| Crystal | Symmetry | Case | Functional | Result |
|---|---|---|---|---|
| GaZr₃C | #63 | - | HSE06 hybrid DFT | V/N 17.7 A^3/atom |
| ZnMg₂O₃(001) surface | #129 | film thickness 12.7 Å | MS1 | E_vac − E_VBM 4.91 eV |